DFT results

1. aqueous conversion of [Ce(C2H3O2)2(H2O)6]⁺ (capped square antiprismatic, doublet, ligand bound by 3 carboxyl O) to [Ce(C2H3O2)2(H2O)6]⁺ (bicapped square antiprismatic, doublet, ligand bound by 4 carboxyl O), ligand, in any protonation state: acetate: PBE0-D3(BJ)/SMD//B3LYP-D4 with no outer waters (remark: not checked against measurements) standard Gibbs energy difference (products − reactants) at 25 °C 14.8 kJ/mol
2. bare TiSi2(001) in the C54 phase, reaction pyridine → C5H4N* + H* (by C-H scission), surface cell area 1.57 nm²: r2SCAN+rVV10 (remark: other bonds change too; the slab has a lower form) dTS(C–H) of the bond cleaved in the reaction 1.37 Å, lower bound on the imaginary frequency of the transition state 734 cm⁻¹, ZPE contribution to the energy of the transition state measured from the separated reactants -0.17 eV
3. bare (001)-oriented monoclinic WO3 surface, ordered monolayer of the thiol C11H24OS (R-SH → RS* + H*, R = 11-hydroxyundecyl, H* on a surface anion), surface density 1.84 molecules per nm², 1 in each cell: r2SCAN+rVV10 on rev-vdW-DF2 geometries (remark: this kind of calculation missed its lab check; such changes were mostly too negative; protons moved, so the layer isn't quite the equation's product) change in work function after coating, taken as the vacuum-level step with band bending neglected -1.60 eV
4. amorphous Al2O3 with 7.2 OH/nm², reaction O-H* + Ru(EtCp)(dmpd) → O-Ru(dmpd)* + EtCpH (Ru(EtCp)(dmpd) = (2,4-dimethylpentadienyl)(ethylcyclopentadienyl)ruthenium), surface cell area 1.11 nm²: rev-vdW-DF2//r2SCAN+rVV10 (remark: r2SCAN+rVV10 missed its lab check on barriers; crowded by its periodic images; one patch of a glass that a learned potential made; the slab has a lower form) Ea from the adsorbed state 1.70 eV, transition-state energy relative to the separated reactants 0.61 eV
5. substrate-free MoS2 monolayer with sulfur vacancies on 1/16 of its top-face S sites and adsorbed SiH4, molecular adsorption, coverage 0.72 nm⁻²: RPBE-D3//r2SCAN+rVV10 (remark: not checked against measurements) adsorption energy, defined as E(adsorbate/surface) − E(surface) − E(free adsorbate) -0.21 eV
6. MoP (P-6m2, No. 187), WC-type crystal, [2-1-10] tensile test, cell otherwise free to relax: r2SCAN lateral strain ε_lat normal to the plane containing the load axis and [0001] at 1% longitudinal tensile strain -0.2 %, lateral strain ε_lat normal to the plane containing the load axis and [0001] at 2.5% longitudinal tensile strain -0.6 %, lateral strain ε_lat normal to the plane containing the load axis and [0001] at 5% longitudinal tensile strain -1.3 %, lateral strain ε_lat normal to the plane containing the load axis and [0001] at 7.5% longitudinal tensile strain -1.9 %, lateral strain ε_lat normal to the plane containing the load axis and [0001] at 10% longitudinal tensile strain -2.7 %, lateral strain ε_lat normal to the plane containing the load axis and [0001] at 12.5% longitudinal tensile strain -3.4 %
7. AlN, H(i)–V(Al) pair, charge 0, spin 1, about Cs symmetry, nucleus: N with 3 Al at 1.87 to 1.89 Å, with the most spin, mean of 2 alike: r2SCAN on HSE06 geometries e²Qq/h (¹⁴N) 4.84 MHz, net spin within the atom's Voronoi cell 0.716 electrons
8. W2N (I4_1/amd, No. 141), Al randomly substituted for W, 3.1 defects per 100 lattice sites, i.e. 5% of the W sublattice: r2SCAN on PBEsol geometries density of states at the Fermi level 0.47 states/(eV atom)
9. bare, unpassivated (110) NiAl, surface Al atom (bonded to 6 Ni and 4 Al, and to Cl of the adsorbate; 0.1 Å above the adsorbate-free surface's top heavy atom; one of 2 alike) beside intact adsorbed BCl3, adsorption density 1.08 nm⁻²: r2SCAN ΔSCF on r2SCAN+rVV10 geometries (remark: its lab check passed, but had no case like this; its calibration, in a metal, may not carry over) Al 2p3/2 core-level binding energy (CLBE, Fermi-level reference, aligned to one measured peak) 72.90 eV
10. alpha-quartz SiO2, Cu(i)–N(O) pair, charge +2, spin 1, about C1 symmetry, nucleus: Si with 3 O at 1.57 to 1.64 Å and 1 N at 1.77 Å, 1.77 Å from the atom with the most spin, mean of 2 alike: DD-PBE0 on HSE06 geometries (remark: the isotropic part lacks core polarization) isotropic part of the ²⁹Si hyperfine tensor 17.4 MHz, b(²⁹Si) (A∥ = a + 2b) -0.49 MHz
11. GaN, As(Ga), in the q = +2 charge state: r2SCAN average Bader charge of 4 N atoms 1.8 Å from the defect center -1.52 e, average Bader charge of 12 Ga atoms 3.2 Å from the defect center 1.62 e
12. zinc-blende AlAs (F-43m), Ca on Al's site: r2SCAN N_unpaired (q = +1) 0.0, N_unpaired (q = 0) 1, N_unpaired (q = -1) 0.0